OsSe2 (Pa-3) / r²SCAN / cohesive energy: 4.64 eV atom⁻¹ [expt.: cohesive energy 4.42 eV per atom (heats of formation)]
LaRh (Cmcm, #63) / r2SCAN+rVV10 / cohesive energy: 5.77 eV atom⁻¹
rock-salt CaSe (Fm-3m), on the r2SCAN+rVV10 structure / diffusion Monte Carlo / cohesive energy: 4.54 eV atom⁻¹ [expt.: cohesive energy 776 kJ/mol, or 4.02 eV per atom (heats of formation)]
Ni₂ZrAl (Fm-3m, #225) / r²SCAN / cohesive energy: 5.25 eV atom⁻¹
phenacite-type germanium nitride / r2SCAN+rVV10 / cohesive energy: 4.71 eV atom⁻¹
CdI2-type germanium diiodide / r²SCAN / cohesive energy: 2.43 eV atom⁻¹ [expt.: cohesive energy 2.31 eV per atom (heats of formation)]
rock-salt MnO (Fm-3m) / r²SCAN / cohesive energy: 4.90 eV atom⁻¹ [expt.: cohesive energy 4.76 eV per atom (cubic, atomization enthalpy at 298 K, thermochemical cycle)]
Ca2Fe2O5 (Pnma) / r2SCAN+rVV10 / cohesive energy: 5.64 eV atom⁻¹
NbBr₅ (niobium pentabromide) (P-1, #2) / r²SCAN / cohesive energy: 3.20 eV atom⁻¹
sulvanite Cu3NbSe4 (P-43m) / r2SCAN+rVV10 / cohesive energy: 4.32 eV atom⁻¹
cubic calcium fluoride, structure relaxed at the r²SCAN level / RPA / cohesive energy: 5.20 eV atom⁻¹ [expt.: cohesive energy 1548 kJ/mol (enthalpy of atomization)]
MoI₂ (molybdenum diiodide) (Cmce, #64) / r2SCAN+rVV10 / cohesive energy: 3.41 eV atom⁻¹
Ta2NiS5 (Cmcm) / r2SCAN+rVV10 / cohesive energy: 5.69 eV atom⁻¹
CrC₆O₆ (chromium hexacarbonyl) (Pnma, #62) / r²SCAN / cohesive energy: 5.86 eV atom⁻¹
C15 ZrV₂ / r²SCAN / cohesive energy: 4.95 eV atom⁻¹
B2 ScCu / r²SCAN / cohesive energy: 4.22 eV atom⁻¹
Sr₂Nb₂O₇ (strontium pyroniobate) (Cmc2₁, #36) / r2SCAN+rVV10 / cohesive energy: 6.65 eV atom⁻¹
Bi₂MnTe₄ (manganese bismuth telluride) (R-3m, #166) / r2SCAN+rVV10 / cohesive energy: 2.99 eV atom⁻¹
rock-salt ThC (Fm-3m) / r²SCAN / cohesive energy: 7.19 eV atom⁻¹ [expt.: cohesive energy 1435 kJ/mol (heats of formation)]
calciotantite (CaTa₄O₁₁) / r²SCAN / cohesive energy: 7.26 eV atom⁻¹
Al2Mo3O12 (P21/c) / r2SCAN+rVV10 / cohesive energy: 5.98 eV atom⁻¹
K2Mn(SO4)2·2H2O (P-1) / r²SCAN / cohesive energy: 4.20 eV atom⁻¹
B2 cobalt aluminide / r²SCAN / cohesive energy: 4.70 eV atom⁻¹
Ni₂NbAl (Fm-3m, #225) / r²SCAN / cohesive energy: 5.28 eV atom⁻¹